Calculated properties

DFT (PBEsol) gives Mn6NiAlC2 [P4/mmm] a mean atomic volume of 10.5 Å³ per atom.